Simulation summary

Within PBEsol, NaLi₂Rh₃S₆ in R3̄ is found to have a bulk modulus K of 74 GPa. Within PBEsol, RbScO₂ in I4̄2d is found to have a bulk modulus K of 49 GPa.